Calculated properties

According to GGA-PBE, a neutral vacancy on the Nb sublattice (site 1 of 3) in orthorhombic Nb₅TaN₆ (Pmm2, no. 25) (vs. pure elements, 24 atoms/cell) has an E_f of 3.68 eV.

At the LDA level, a neutral vacancy on the Sn sublattice in trigonal SnGe₂SeTe₂ (P3m1, no. 156) (vs. pure elements, 24 atoms/cell) (remark: doubtful) shows an E_f of 1.15 eV.